[r²SCAN] awaruite (Ni3Fe), (111) facet, slab thickness = 8.1 Å (remark: doubtful): spin polarization around the Fermi energy = -53.39 %